DFT-PBEsol run on NbReGe4 (C2/m), (100) surface, 8.3 Å film finished: mean distance to the nearest neighbour = 2.653 Å, distance between the film's outermost nuclei = 6.984 Å, shortest distance between two atoms = 2.606 Å
DFT-PBEsol run on TaWSi4 (Cmmm), (010) surface, 8.0 Å film finished: mean distance to the nearest neighbour = 2.535 Å, distance between the film's outermost nuclei = 6.383 Å, shortest distance between two atoms = 2.514 Å